Calculated properties

formula; system; theory; remark; result
As + Cd system (two neutral atoms in free space); projectile: Cd, target: As at rest, energy: lab frame, scattering: classical, potential: repulsive part, state: lowest found; scalar-relativistic r2SCAN; not checked against measurements; "nuclear stopping cross section (at 250 eV) 544 eV Å²; nuclear stopping cross section (at 750 eV) 1060 eV Å²; nuclear stopping cross section (at 2500 eV) 1950 eV Å²; nuclear stopping cross section (at 7501 eV) 3070 eV Å²"
Nb + I system (two neutral atoms in free space); projectile: I, target: Nb at rest, energy: lab frame, scattering: classical, potential: repulsive part, state: lowest found; scalar-relativistic r2SCAN; not checked against measurements; "nuclear stopping cross section (at 237 eV) 662 eV Å²; nuclear stopping cross section (at 710 eV) 1230 eV Å²; nuclear stopping cross section (at 2366 eV) 2220 eV Å²; nuclear stopping cross section (at 7098 eV) 3580 eV Å²"
Mo + Xe system (two neutral atoms in free space); projectile: Xe, target: Mo at rest, energy: lab frame, scattering: classical, potential: repulsive part, state: lowest found; scalar-relativistic r2SCAN; not checked against measurements; "nuclear stopping cross section (at 237 eV) 668 eV Å²; nuclear stopping cross section (at 711 eV) 1250 eV Å²; nuclear stopping cross section (at 2368 eV) 2260 eV Å²; nuclear stopping cross section (at 7105 eV) 3650 eV Å²"
Mg + Zn system (two neutral atoms in free space); projectile: Zn, target: Mg at rest, energy: lab frame, scattering: classical, potential: repulsive part, state: lowest found; scalar-relativistic r2SCAN; not checked against measurements; "nuclear stopping cross section (at 369 eV) 421 eV Å²; nuclear stopping cross section (at 1107 eV) 748 eV Å²; nuclear stopping cross section (at 3690 eV) 1200 eV Å²; nuclear stopping cross section (at 11070 eV) 1650 eV Å²"
Cu + W system (two neutral atoms in free space); projectile: W, target: Cu at rest, energy: lab frame, scattering: classical, potential: repulsive part, state: lowest found; scalar-relativistic r2SCAN; not checked against measurements; "nuclear stopping cross section (at 389 eV) 618 eV Å²; nuclear stopping cross section (at 1168 eV) 1210 eV Å²; nuclear stopping cross section (at 3893 eV) 2350 eV Å²; nuclear stopping cross section (at 11679 eV) 3990 eV Å²"
He + Au system (two neutral atoms in free space); projectile: Au, target: He at rest, energy: lab frame, scattering: classical, potential: repulsive part, state: lowest found; scalar-relativistic r2SCAN; not checked against measurements; "nuclear stopping cross section (at 5021 eV) 340 eV Å²; nuclear stopping cross section (at 15063 eV) 546 eV Å²; nuclear stopping cross section (at 50210 eV) 799 eV Å²; nuclear stopping cross section (at 150629 eV) 960 eV Å²"
Cr + Br system (two neutral atoms in free space); projectile: Br, target: Cr at rest, energy: lab frame, scattering: classical, potential: repulsive part, state: lowest found; scalar-relativistic r2SCAN; not checked against measurements; "nuclear stopping cross section (at 254 eV) 476 eV Å²; nuclear stopping cross section (at 761 eV) 873 eV Å²; nuclear stopping cross section (at 2537 eV) 1500 eV Å²; nuclear stopping cross section (at 7610 eV) 2230 eV Å²"
Na + Ga system (two neutral atoms in free space); projectile: Na, target: Ga at rest, energy: lab frame, scattering: classical, potential: repulsive part, state: lowest found; scalar-relativistic r2SCAN; not checked against measurements; "nuclear stopping cross section (at 133 eV) 139 eV Å²; nuclear stopping cross section (at 399 eV) 249 eV Å²; nuclear stopping cross section (at 1330 eV) 395 eV Å²; nuclear stopping cross section (at 3989 eV) 540 eV Å²"
an isolated pair of neutral Si and Mn atoms; lowest electronic state found, classical scattering by the repulsive part of the potential, Mn striking Si at rest, by laboratory energy; scalar-relativistic r2SCAN; not checked against measurements; "nuclear stopping cross section (at 296 eV) 392 eV Å²; nuclear stopping cross section (at 887 eV) 704 eV Å²; nuclear stopping cross section (at 2956 eV) 1100 eV Å²; nuclear stopping cross section (at 8868 eV) 1500 eV Å²"
P + Sb system (two neutral atoms in free space); projectile: P, target: Sb at rest, energy: lab frame, scattering: classical, potential: repulsive part, state: lowest found; scalar-relativistic r2SCAN; "not checked against measurements; the basis may hold a barely bound electron too tightly"; nuclear stopping cross section (at 3763 eV) 749 eV Å²
Nb + Tc system (two neutral atoms in free space); projectile: Nb, target: Tc at rest, energy: lab frame, scattering: classical, potential: repulsive part, state: lowest found; scalar-relativistic r2SCAN; not checked against measurements; "nuclear stopping cross section (at 195 eV) 421 eV Å²; nuclear stopping cross section (at 585 eV) 864 eV Å²; nuclear stopping cross section (at 1949 eV) 1690 eV Å²; nuclear stopping cross section (at 5847 eV) 2680 eV Å²"
an isolated pair of neutral F and Hf atoms; lowest electronic state found, classical scattering by the repulsive part of the potential, Hf striking F at rest, by laboratory energy; scalar-relativistic r2SCAN; not checked against measurements; "nuclear stopping cross section (at 1040 eV) 522 eV Å²; nuclear stopping cross section (at 3119 eV) 973 eV Å²; nuclear stopping cross section (at 10395 eV) 1730 eV Å²; nuclear stopping cross section (at 31185 eV) 2560 eV Å²"
In + Au system (two neutral atoms in free space); projectile: In, target: Au at rest, energy: lab frame, scattering: classical, potential: repulsive part, state: lowest found; scalar-relativistic r2SCAN; not checked against measurements; "nuclear stopping cross section (at 158 eV) 424 eV Å²; nuclear stopping cross section (at 475 eV) 835 eV Å²; nuclear stopping cross section (at 1583 eV) 1600 eV Å²; nuclear stopping cross section (at 4749 eV) 2700 eV Å²"
an isolated pair of neutral Ca and Ge atoms; lowest electronic state found, classical scattering by the repulsive part of the potential, Ge striking Ca at rest, by laboratory energy; scalar-relativistic r2SCAN; not checked against measurements; "nuclear stopping cross section (at 281 eV) 488 eV Å²; nuclear stopping cross section (at 844 eV) 855 eV Å²; nuclear stopping cross section (at 2812 eV) 1410 eV Å²; nuclear stopping cross section (at 8437 eV) 2110 eV Å²"
Tc + In system (two neutral atoms in free space); projectile: In, target: Tc at rest, energy: lab frame, scattering: classical, potential: repulsive part, state: lowest found; scalar-relativistic r2SCAN; not checked against measurements; "nuclear stopping cross section (at 217 eV) 564 eV Å²; nuclear stopping cross section (at 652 eV) 1070 eV Å²; nuclear stopping cross section (at 2173 eV) 2000 eV Å²; nuclear stopping cross section (at 6518 eV) 3300 eV Å²"
Br + Lu system (two neutral atoms in free space); projectile: Lu, target: Br at rest, energy: lab frame, scattering: classical, potential: repulsive part, state: lowest found; scalar-relativistic r2SCAN; not checked against measurements; "nuclear stopping cross section (at 319 eV) 674 eV Å²; nuclear stopping cross section (at 957 eV) 1270 eV Å²; nuclear stopping cross section (at 3190 eV) 2370 eV Å²; nuclear stopping cross section (at 9569 eV) 3970 eV Å²"
V + Ag system (two neutral atoms in free space); projectile: Ag, target: V at rest, energy: lab frame, scattering: classical, potential: repulsive part, state: lowest found; scalar-relativistic r2SCAN; not checked against measurements; "nuclear stopping cross section (at 312 eV) 547 eV Å²; nuclear stopping cross section (at 935 eV) 1020 eV Å²; nuclear stopping cross section (at 3117 eV) 1880 eV Å²; nuclear stopping cross section (at 9352 eV) 2940 eV Å²"
Na + Sr system (two neutral atoms in free space); projectile: Sr, target: Na at rest, energy: lab frame, scattering: classical, potential: repulsive part, state: lowest found; scalar-relativistic r2SCAN; not checked against measurements; "nuclear stopping cross section (at 481 eV) 552 eV Å²; nuclear stopping cross section (at 1443 eV) 902 eV Å²; nuclear stopping cross section (at 4811 eV) 1480 eV Å²; nuclear stopping cross section (at 14434 eV) 2010 eV Å²"
Li + Ni system (two neutral atoms in free space); projectile: Ni, target: Li at rest, energy: lab frame, scattering: classical, potential: repulsive part, state: lowest found; scalar-relativistic r2SCAN; not checked against measurements; "nuclear stopping cross section (at 946 eV) 253 eV Å²; nuclear stopping cross section (at 2837 eV) 391 eV Å²; nuclear stopping cross section (at 9457 eV) 538 eV Å²; nuclear stopping cross section (at 28372 eV) 625 eV Å²"
Ti + Bi system (two neutral atoms in free space); projectile: Ti, target: Bi at rest, energy: lab frame, scattering: classical, potential: repulsive part, state: lowest found; scalar-relativistic r2SCAN; not checked against measurements; "nuclear stopping cross section (at 123 eV) 189 eV Å²; nuclear stopping cross section (at 369 eV) 347 eV Å²; nuclear stopping cross section (at 1229 eV) 617 eV Å²; nuclear stopping cross section (at 3687 eV) 981 eV Å²"
an isolated pair of neutral Co and Au atoms; lowest electronic state found, classical scattering by the repulsive part of the potential, Au striking Co at rest, by laboratory energy; scalar-relativistic r2SCAN; not checked against measurements; "nuclear stopping cross section (at 434 eV) 676 eV Å²; nuclear stopping cross section (at 1303 eV) 1300 eV Å²; nuclear stopping cross section (at 4342 eV) 2480 eV Å²; nuclear stopping cross section (at 13027 eV) 4180 eV Å²"
Sb + Re system (two neutral atoms in free space); projectile: Sb, target: Re at rest, energy: lab frame, scattering: classical, potential: repulsive part, state: lowest found; scalar-relativistic r2SCAN; not checked against measurements; "nuclear stopping cross section (at 165 eV) 449 eV Å²; nuclear stopping cross section (at 496 eV) 873 eV Å²; nuclear stopping cross section (at 1654 eV) 1670 eV Å²; nuclear stopping cross section (at 4962 eV) 2820 eV Å²"
As + Se system (two neutral atoms in free space); projectile: As, target: Se at rest, energy: lab frame, scattering: classical, potential: repulsive part, state: lowest found; scalar-relativistic r2SCAN; not checked against measurements; "nuclear stopping cross section (at 195 eV) 395 eV Å²; nuclear stopping cross section (at 585 eV) 730 eV Å²; nuclear stopping cross section (at 1949 eV) 1350 eV Å²; nuclear stopping cross section (at 5846 eV) 2110 eV Å²"
Ru + Ba system (two neutral atoms in free space); projectile: Ru, target: Ba at rest, energy: lab frame, scattering: classical, potential: repulsive part, state: lowest found; scalar-relativistic r2SCAN; not checked against measurements; "nuclear stopping cross section (at 174 eV) 435 eV Å²; nuclear stopping cross section (at 521 eV) 882 eV Å²; nuclear stopping cross section (at 1736 eV) 1680 eV Å²; nuclear stopping cross section (at 5208 eV) 2740 eV Å²"
V + Lu system (two neutral atoms in free space); projectile: V, target: Lu at rest, energy: lab frame, scattering: classical, potential: repulsive part, state: lowest found; scalar-relativistic r2SCAN; not checked against measurements; "nuclear stopping cross section (at 129 eV) 176 eV Å²; nuclear stopping cross section (at 387 eV) 341 eV Å²; nuclear stopping cross section (at 1291 eV) 655 eV Å²; nuclear stopping cross section (at 3873 eV) 1060 eV Å²"
V + Zn system (two neutral atoms in free space); projectile: Zn, target: V at rest, energy: lab frame, scattering: classical, potential: repulsive part, state: lowest found; scalar-relativistic r2SCAN; not checked against measurements; "nuclear stopping cross section (at 228 eV) 387 eV Å²; nuclear stopping cross section (at 685 eV) 691 eV Å²; nuclear stopping cross section (at 2283 eV) 1200 eV Å²; nuclear stopping cross section (at 6850 eV) 1870 eV Å²"
Ru + Te system (two neutral atoms in free space); projectile: Te, target: Ru at rest, energy: lab frame, scattering: classical, potential: repulsive part, state: lowest found; scalar-relativistic r2SCAN; not checked against measurements; "nuclear stopping cross section (at 226 eV) 600 eV Å²; nuclear stopping cross section (at 679 eV) 1170 eV Å²; nuclear stopping cross section (at 2262 eV) 2170 eV Å²; nuclear stopping cross section (at 6787 eV) 3550 eV Å²"
Lu + Au system (two neutral atoms in free space); projectile: Lu, target: Au at rest, energy: lab frame, scattering: classical, potential: repulsive part, state: lowest found; scalar-relativistic r2SCAN; not checked against measurements; "nuclear stopping cross section (at 189 eV) 502 eV Å²; nuclear stopping cross section (at 566 eV) 1010 eV Å²; nuclear stopping cross section (at 1888 eV) 2030 eV Å²; nuclear stopping cross section (at 5665 eV) 3620 eV Å²"
Ti + Pb system (two neutral atoms in free space); projectile: Ti, target: Pb at rest, energy: lab frame, scattering: classical, potential: repulsive part, state: lowest found; scalar-relativistic r2SCAN; not checked against measurements; "nuclear stopping cross section (at 123 eV) 186 eV Å²; nuclear stopping cross section (at 369 eV) 341 eV Å²; nuclear stopping cross section (at 1231 eV) 613 eV Å²; nuclear stopping cross section (at 3693 eV) 979 eV Å²"
Ru + Pb system (two neutral atoms in free space); projectile: Pb, target: Ru at rest, energy: lab frame, scattering: classical, potential: repulsive part, state: lowest found; scalar-relativistic r2SCAN; not checked against measurements; "nuclear stopping cross section (at 305 eV) 766 eV Å²; nuclear stopping cross section (at 915 eV) 1490 eV Å²; nuclear stopping cross section (at 3050 eV) 2850 eV Å²; nuclear stopping cross section (at 9150 eV) 4810 eV Å²"
Al + Sn system (two neutral atoms in free space); projectile: Sn, target: Al at rest, energy: lab frame, scattering: classical, potential: repulsive part, state: lowest found; scalar-relativistic r2SCAN; not checked against measurements; "nuclear stopping cross section (at 540 eV) 624 eV Å²; nuclear stopping cross section (at 1620 eV) 1130 eV Å²; nuclear stopping cross section (at 5400 eV) 1920 eV Å²"
an isolated pair of neutral Kr and Cd atoms; lowest electronic state found, classical scattering by the repulsive part of the potential, Kr striking Cd at rest, by laboratory energy; scalar-relativistic r2SCAN; not checked against measurements; "nuclear stopping cross section (at 175 eV) 421 eV Å²; nuclear stopping cross section (at 524 eV) 793 eV Å²; nuclear stopping cross section (at 1745 eV) 1490 eV Å²; nuclear stopping cross section (at 5236 eV) 2320 eV Å²"